{"compound": "tetragonal F₆HgInLi", "space_group": "P4₂nm", "method": "r²SCAN", "η of the EFG at Li": 0.29, "Vzz at the Hg nucleus [×10²¹ V/m²]": 12.4, "η of the EFG at Hg": 0.25}
{"compound": "orthorhombic ScTi₂", "space_group": "Pmmn", "method": "r²SCAN", "electron count per formula unit in the interstitial region": 0.06}
{"compound": "cubic O₃Sc₂", "space_group": "Ia3̄", "system": "tungsten at an interstitial site", "method": "r2SCAN with HSE06 band edges", "remark": "further charges may be stable", "transition level (6+/5+) above Ev [eV]": 1.61, "transition level (6+/5+) below Ec [eV]": 4.08, "transition level (5+/4+) above Ev [eV]": 2.00, "transition level (5+/4+) below Ec [eV]": 3.70, "transition level (4+/3+) above Ev [eV]": 2.38, "transition level (4+/3+) below Ec [eV]": 3.31}
{"compound": "tetragonal AgInSe₂(101)/rhombohedral BiI₃(011̄2)", "method": "r2SCAN+rVV10 with HSE06 band edges", "remark": "this method missed its lab check", "band offset CBM(AgInSe₂) − CBM(BiI₃) [eV]": 0.06}
{"compound": "orthorhombic NO₂ReSr", "space_group": "Pmma", "method": "r²SCAN", "T_lum (film thickness 10 nm) [%]": 56}
{"compound": "cubic N₁₂P₆TeZn₄", "space_group": "I4̄3m", "system": "holes", "method": "HSE06 + SOC", "peak thermoelectric power factor per relaxation time at room temperature [×10¹⁰ W/(m K² s)]": 15, "peak thermoelectric power factor per relaxation time at 600 K [×10¹⁰ W/(m K² s)]": 16, "peak thermoelectric power factor per relaxation time at 900 K [×10¹⁰ W/(m K² s)]": 14}
{"compound": "tetragonal Al₂FeLaZn", "space_group": "P4/mmm", "method": "r²SCAN", "Curie-Weiss temperature θCW [K]": -439}
{"compound": "orthorhombic Ag₃La₂", "space_group": "Cmcm", "method": "r²SCAN", "formation energy from the elements [eV atom⁻¹]": -0.27}
{"compound": "orthorhombic IrO₄Ru", "space_group": "Cmmm", "method": "r²SCAN", "Ir NQCC (absolute value) [MHz]": 276, "highest Ir NQR frequency [MHz]": 152}
{"compound": "tetragonal Hf₂N₂O", "space_group": "I4/mmm", "system": "oxygen antisite on the nitrogen site, in the growth that favours it most", "method": "r2SCAN with HSE06 band edges", "remark": "further charges may be stable", "formation energy (charge +1, Fermi level at VBM) [eV]": -1.49, "formation energy (charge 0, Fermi level at VBM) [eV]": 1.50}
{"compound": "L21 Fe₂GaNb", "method": "r2SCAN + SOC", "magnetocrystalline anisotropy energy per unit volume [MJ/m³]": 0.34, "magnetocrystalline anisotropy energy [meV per magnetic atom]": 0.058}
{"compound": "orthorhombic BaNb₂O₆", "space_group": "Pbam", "system": "interstitial barium, in the growth that favours it most", "method": "r2SCAN with HSE06 band edges", "remark": "further charges may be stable", "formation energy (charge +2, Fermi level at VBM) [eV]": -3.29}
{"compound": "tetragonal Bi₃GaIn₁₂", "space_group": "P4/mmm", "method": "r²SCAN", "E_hull [meV atom⁻¹]": 92}
{"compound": "Sm2RuGe2", "space_group": "C2/m", "system": "99Ru Mössbauer spectrum", "method": "r²SCAN", "Vzz at the Ru nucleus [×10²¹ V/m²]": -4.50, "η of the EFG at Ru": 0.73}
{"compound": "cubic Co₆La₁₂Ni", "space_group": "Im3̄", "method": "r2SCAN + SOC", "mL(La) with spins along the c direction [Bohr magnetons]": -0.005, "mL(Ni) with spins along the c direction [Bohr magnetons]": 0.028, "μ_orb of La (spins ∥ b) [Bohr magnetons]": -0.004, "μ_orb of Ni (spins ∥ b) [Bohr magnetons]": 0.026}
{"compound": "HgCd2S3", "space_group": "Cmc21", "method": "r2SCAN+rVV10 and r2SCAN", "hole polaron effective mass [m0]": 1.3}
{"compound": "monoclinic K₃NpSc₂Se₆", "space_group": "C2/m", "method": "r2SCAN+rVV10", "saturation magnetic polarisation Js [T]": 0.14}
{"compound": "cubic CoIrTaZn", "space_group": "F4̄3m", "system": "Mössbauer hyperfine parameters of 193Ir", "method": "r²SCAN", "Mössbauer quadrupole splitting of iridium [mm/s]": -0.14, "Vzz at the Ir nucleus [×10²¹ V/m²]": -0.89, "η of the EFG at Ir": 0.00}
{"compound": "tetragonal Mn₄Nb₃Ti", "space_group": "P4/mmm", "method": "r²SCAN", "E_hull [meV atom⁻¹]": 57}
{"compound": "tetragonal AuMo₂Nb₃", "space_group": "P4/mmm", "system": "Mössbauer hyperfine parameters of 197Au", "method": "r²SCAN", "Mössbauer quadrupole splitting of gold [mm/s]": -1.54, "Vzz at the Au nucleus [×10²¹ V/m²]": -14.5, "η of the EFG at Au": 0.00}
{"compound": "Ga2MoO6", "space_group": "P42/mnm", "method": "HSE06 + SOC", "ratio of electrical conductivity to relaxation time at 900 K without doping [×10¹⁸ per Ω m s]": 2.3e-05}
{"compound": "monoclinic BiGaSr₃", "space_group": "C2/m", "method": "r2SCAN+rVV10", "strontium 4d density of states at the Fermi energy per eV per strontium atom": 0.18, "gallium 4s density of states at the Fermi energy per eV per gallium atom": 0.011, "gallium 4p density of states at the Fermi energy per eV per gallium atom": 0.46, "bismuth 6s density of states at the Fermi energy per eV per bismuth atom": 0.003, "bismuth 6p density of states at the Fermi energy per eV per bismuth atom": 0.081}
{"compound": "tetragonal AgO₄VZn", "space_group": "I4̄", "system": "zinc antisite on the silver site", "method": "r2SCAN with HSE06 band edges", "remark": "further charges may be stable", "donor level (1+/0) below Ec [eV]": 0.81}
{"compound": "rhombohedral BrNZr", "space_group": "R3̄m", "system": "gadolinium substituting for zirconium, in the growth that favours it most", "method": "r2SCAN+rVV10 with HSE06 band edges", "formation energy (charge +1, Fermi level at VBM) [eV]": 2.02, "formation energy (charge 0, Fermi level at VBM) [eV]": 1.92, "formation energy (charge -1, Fermi level at VBM) [eV]": 2.04}